Simulation summary

| crystal | space group | method | density of states within about 0.2 eV of the Fermi level [states/eV per atom] | mean Fermi velocity [10⁵ m/s] |
|---|---|---|---|---|
| cubic LaO2 | No. 225 | rSCAN | 1.907 | 1.619 |